Mg2GeSi2O8 (C2/m); r2SCAN meta-GGA; shortest distance between two atoms: 1.612 Å
Au7Ag2In2 (C2/m); r2SCAN meta-GGA; shortest distance between two atoms: 2.732 Å
Co3PtNi2 (C2/m); r2SCAN meta-GGA; shortest distance between two atoms: 2.405 Å
Ti3Nb2C4 (C2/m); r2SCAN meta-GGA; shortest distance between two atoms: 2.095 Å
Mg3HfTi2N6 (C2/m); HSE06 hybrid DFT; shortest distance between two atoms: 2.088 Å
YPt2In (P21/m); r2SCAN meta-GGA; shortest distance between two atoms: 2.771 Å
MnPt6Ni5 (P2/m); DFT (PBEsol); shortest distance between two atoms: 2.597 Å
La6P5S (C2/m); r2SCAN meta-GGA; shortest distance between two atoms: 2.992 Å
Mn2SbVO6 (P2_1/c); HSE06 hybrid DFT (remark: not the ground state); shortest distance between two atoms: 1.975 Å
EuIn4 (C2/m); DFT (PBEsol); shortest distance between two atoms: 2.831 Å
Nb2Co7 (C2/m); DFT (PBEsol); shortest distance between two atoms: 2.257 Å
Cs4PtO4 (C2/m); r2SCAN meta-GGA; shortest distance between two atoms: 1.941 Å
MgGeN2 (P2_1/c); HSE06 hybrid DFT; shortest distance between two atoms: 1.855 Å
LaSbP2 (Cm), (010) face, 15.9 Å slab; r2SCAN meta-GGA (remark: doubtful: the cells may differ in a second way, such as a distortion that only some of them made, so their differences needn't come from the stated change); shortest distance between two atoms: 2.383 Å
PdNiSn (P21/m); r2SCAN meta-GGA; shortest distance between two atoms: 2.551 Å
MoGe2O6 (C2/c); r2SCAN meta-GGA; shortest distance between two atoms: 1.727 Å
Ba6IrO2 (C2/m); r2SCAN meta-GGA; shortest distance between two atoms: 2.469 Å
NiV2O6 (C2/c); HSE06 hybrid DFT; shortest distance between two atoms: 1.625 Å
Pb4SSeTe2 (C2/m); r2SCAN meta-GGA; shortest distance between two atoms: 3.031 Å
CeRuSn (C2/m); r2SCAN meta-GGA; shortest distance between two atoms: 2.264 Å
GeO2 (C2/m); HSE06 hybrid DFT; shortest distance between two atoms: 1.877 Å
ScBi3O6 (P2_1/c); HSE06 hybrid DFT; shortest distance between two atoms: 2.136 Å
K2PbSeTe (P2_1/m); HSE06 hybrid DFT; shortest distance between two atoms: 2.681 Å
KAuI4 (P2_1/c); HSE06 hybrid DFT; shortest distance between two atoms: 2.638 Å
ZrGeO4 (P2_1/c); r2SCAN meta-GGA; shortest distance between two atoms: 1.861 Å
La3Au2Si4 (C2/m); r2SCAN meta-GGA; shortest distance between two atoms: 2.382 Å
Ti2CoIn (C2/m); r2SCAN meta-GGA; shortest distance between two atoms: 2.357 Å
Fe2Pt2PdNi2 (C2/m); r2SCAN meta-GGA; shortest distance between two atoms: 2.551 Å
Sc6CN2 (C2/m); r2SCAN meta-GGA; shortest distance between two atoms: 2.209 Å
CoVO4 (C2/m); HSE06 hybrid DFT; shortest distance between two atoms: 1.612 Å
Zr3Ta2C5 (C2/m); r2SCAN meta-GGA; shortest distance between two atoms: 2.250 Å
Ga3Al2P5 (C2); HSE06 hybrid DFT; shortest distance between two atoms: 2.367 Å